First-principles data

According to r2SCAN meta-GGA, 4H-SiC (P63mc) doped with 7.6×10²⁰ cm⁻³ Tl (1.56% of the C sublattice) (dopants neutral and periodically arranged, hexagonal-site dopant beside 4 Si, cell fixed at undoped r2SCAN, Wyckoff site symmetry 3m) (remark: not checked against measurements; another form is close in energy, and other methods may prefer it) has a mean nearest-neighbor distance of Tl of 2.297 Å, a shortest nearest-neighbor distance of Tl of 2.283 Å, a longest nearest-neighbor distance of Tl of 2.302 Å, a displacement of Tl from the lattice site of 0.05 Å, a magnetic moment per dopant of 0.99 μB and a mean nearest-neighbor distance of the replaced atom in the undoped host of 1.886 Å.